DFT results

Calculations on GaTaMo2Te3 in P21/m with HSE (remark: without spin-orbit coupling) yield a computed bandgap of 0.15 eV. With r²SCAN, we obtain for Fe3PtC in Pm-3m a compression modulus of 210 GPa. With a learned potential, on slabs that it relaxed and DFT didn't, we obtain for NaMg3InTe5 in P213 a mean surface energy γ of the equilibrium morphology (slabs relaxed by ML force field, not by DFT) of 0.37 J m-2, a percentage area of the dominant form in the equilibrium habit, from slabs optimised with a machine-learned interatomic potential and not DFT of 100 %, an equilibrium crystal shape (ECS) flatness (slabs relaxed by ML potential, not DFT) of 1, an equilibrium crystal shape (ECS) elongation from MLFF-relaxed slabs without DFT relaxation of 1 and a Wulff particle sphericity Ψ (surface slabs relaxed by a machine-learning force field, not DFT) of 0.90. Calculations on Zr4IrPt3Au4 in Amm2 with LDA yield a compression modulus of 204 GPa. Calculations on Cu2Al2Si5Se6S4 in C2 with HSE yield a computed smallest valence-to-conduction band separation at the same k-point of 2.35 eV and a computed fundamental gap including spin–orbit effects of 2.33 eV. With r²SCAN+rVV10, we obtain for FeGaSi in Pmmm an atomic volume of 14.0 Å3/atom. With r²SCAN, we obtain for MgAs2O5 in P21/c a magnetization M of 0.00 Bohr magnetons per atom. Calculations on MgRu4Ga12 in Amm2 with r²SCAN yield an atomic volume of 16.8 Å3/atom.